Computed values

Crystal	Case	Theory	d_avg of the bonds involved in the stretching mode [Å]
α-cristobalite SiO2(101) with 4.9 single silanols per nm²	band of the O-H stretch of weakly hydrogen-bonded OH bonded to Si and Zn (one mode per cell) at the reacting site before the step Zn-O-H* + HfCl4 → Zn-O-HfCl3* + HCl (earlier: ZnMe2 binds at O-H and loses Me as CH4, then H2O replaces the grafted group's Me with OH, releasing CH4), 1.6 nm² cell	rev-vdW-DF2	0.982